Simulation summary

compound; symmetry; system; functional; result
Ca2O6PdW; P21/c, no. 14; (101) surface plane; r²SCAN; surface energy σ 0.95 J m⁻²
Ru4Sb2Ti3; R3m, no. 160; -; r²SCAN; V/N 16.3 A^3/atom
CoRhSi; Pnma, no. 62; -; r²SCAN; incompressibility 222 GPa
Co4Fe3; I4/mmm, no. 139; -; r²SCAN; incompressibility 203 GPa
Ge2NbO6; Cmcm, no. 63; -; r²SCAN; net spin moment 0.00 μ_B/atom
Cu2O6Ru; P63/mcm, no. 193; -; r²SCAN; net spin moment 0.22 μ_B/atom
CaSiO3; P21/m; (001) surface; r²SCAN; surface energy σ 0.61 J m⁻²
NiO6W2; C2/m, no. 12; -; r²SCAN+U; formation energy per atom -1.92 eV/atom